Computed values

PET-OMat-S (machine-learned potential) run on Zr6FeSi2 (space group #157), Zn on the Si site, on 1 of 6 sublattice sites finished: substitution energy E_sub = 1.7 eV
r2SCAN run on Co3AgCu3 (space group #186) finished: mean density of states in a window of roughly ±0.4 eV centred on E_F = 0.496 states/eV per atom, spin polarization ratio near the Fermi energy = -46.11 %, largest on-site spin moment = 2.045 μ_B
HSE06 run on Zr5Zn4Ga (space group #123), (110) surface, 6.5 Å thin film finished: WF = 3.8 eV
PBEsol run on La2Zr2O5Te2 (space group #139), (101) surface, 4.1 Å thin film finished: ionization potential (IP) = 4.2 eV
rVV10 run on ReSeTe (space group #2), 2D form, 2-layer-thick film finished: computed E_gap = 0.9 eV
PET-MAD-S 1.6 (machine-learned potential) run on Y2Ir3Ga (space group #194) (remark: without LO-TO splitting) finished: maximum zone-center phonon frequency (no LO-TO splitting) = 233 cm^-1
HSE06 run on MgZn2SSe2 (space group #156), (11-20) surface, 4.0 Å thin film finished: computed E_g^dir = 3.637 eV
r2SCAN run on Ca2AuAg (space group #225), Pd on the Au site, on 1 of 8 sublattice sites finished: mean density of states in a window of roughly ±0.4 eV centred on E_F = 0.591 states/eV per atom
HSE06 run on SiAsS, neutral As vacancy defect in a sheet, 36-atom host supercell finished: computed max. energy gap near E_F = 0.706 eV, computed highest occupied to lowest unoccupied eigenvalue gap = 0.634 eV, total magnetization of the cell = 1 μ_B, largest on-site spin moment = 0.081 μ_B
r2SCAN run on Mg4Au3In (space group #166), (10-10) surface, 5.4 Å thin film finished: ⟨d_NN⟩ = 2.760 Å, slab thickness between the outermost nuclei = 3.908 Å, shortest interatomic distance = 2.690 Å
r2SCAN run on Sc3VO6 (space group #148), Hf on the vanadium site (site 2 of 2), on 1 of 4 sublattice sites finished: lattice parameter along the a axis = 8.890 Å, c-axis lattice parameter = 10.24 Å, ⟨d⟩ from the doped site to its 6 NNs = 2.072 Å, ΔV/V (per-atom volumes) = 1.897 %
HISS run on MoPtPd (space group #44) finished: computed E_gap = 0.0 eV
HSE06 run on Sr2AuIn3 (space group #8), (010) surface, 7.3 Å thin film finished: WF = 3.5 eV
r2SCAN+SOC run on HfRhPdSn (space group F-43m), (110) surface, 6.9 Å film finished: mean density of states in a window of roughly ±0.2 eV centred on E_F = 0.560 states/eV per atom
r2SCAN run on RuCoCu2 (space group #123) finished: lattice parameter along the a axis = 2.518 Å, c-axis lattice parameter = 7.663 Å
HSE06 run on CdSnZn2Te4 (space group #82), Ga on the Cd site, on 1 of 4 sublattice sites (remark: doubtful) finished: total magnetization of the cell = 0.500 μ_B, largest on-site spin moment = 0.125 μ_B
HSE06 run on Ge2SnF8, 2D form finished: lattice parameter along the a axis = 7.224 Å, b-axis length = 9.493 Å, geometric thickness (center to center of the outermost atoms) = 2.667 Å
PBEsol run on Pt2CoPdNi4Si4 (space group I4mm) finished: bulk modulus B_0 = 227 GPa
MACE-MPA-0 (machine-learned potential) run on Ca3AuSn3Ge2 (space group #157), neutral Sn vacancy defect, 27-atom supercell, elemental reference states finished: defect formation enthalpy ΔH_f = 0.5 eV
r2SCAN+D3(BJ)-ATM+SOC run on BaAu2Ga2 (space group I4/mmm) finished: computed E_gap = 0.0 eV
HSE06 run on ordered In0.4Al0.6Sb (space group #119), (100) surface, 8.9 Å thin film finished: ⟨d_NN⟩ = 2.696 Å, slab thickness between the outermost nuclei = 7.681 Å, shortest interatomic distance = 2.640 Å
r2SCAN run on stannite Cu2CdSnS4, Mn on the Sn site, on 1 of 4 sublattice sites finished: substitution energy E_sub = -0.6 eV
HSE06+D3(BJ) run on ordered Si0.75Ge0.25S2 (space group #1) finished: computed E_gap = 3.7 eV
PBEsol run on PdPt2NiGe2 (space group #156) finished: C33 = 181.9 GPa, C44 = 63.23 GPa, Poisson's ratio (Hill) = 0.362, polycrystalline longitudinal sound velocity = 4.306 km s⁻¹, v_t (polycrystal) = 2.004 km s⁻¹, elastic-constant Debye temperature T_D = 274.1 K
PET-MAD-S 1.6 (machine-learned potential) run on Sc3NbO (space group #166), Ta on the Nb site, on 1 of 7 sublattice sites finished: substitution energy E_sub = 0.3 eV
r2SCAN+rVV10 run on RbTiSe2 (space group #15), (001) surface, 5.5 Å thin film finished: largest on-site spin moment = 0.804 μ_B
PBEsol run on Ti2GeN (space group P63/mmc) finished: C33 = 318.1 GPa, C44 = 134.4 GPa, Poisson's ratio (Hill) = 0.272
PBEsol+DMFT run on Fe5Co (space group #123), neutral Co vacancy defect, 24-atom host supercell finished: long-time d-shell moment in the paramagnet (maximum over sites) = 2.070 μ_B, instantaneous d-shell moment (maximum over sites) = 2.504 μ_B
r2SCAN+SOC run on La5AuSn2 (space group #55) finished: mean density of states in a window of roughly ±0.4 eV centred on E_F = 0.876 states/eV per atom
rev-vdW-DF2 run on Mn3Fe4Co (space group #25) (remark: doubtful) finished: net magnetization = 0.1 μB per atom
r2SCAN run on ordered Ta0.25Nb0.75As0.125P0.875 (space group #38), neutral Nb vacancy defect (site 4 of 4), 32-atom supercell, elemental reference states finished: defect formation enthalpy ΔH_f = 4.3 eV
PBEsol+DMFT run on FeGe2 (space group I4/mcm), Pt substituting for Fe, 1 in 8 finished: long-time d-shell moment in the paramagnet (maximum over sites) = 1.457 μ_B, instantaneous d-shell moment (maximum over sites) = 2.098 μ_B